Computed values

Crystal; Symmetry; Functional; Average volume per atom [Å³ per atom]
CuAgIn2S3Te; Cm; DFT (PBEsol); 24.2
NaMoGa₂F₆; No. 225; DFT (PBEsol); 14.9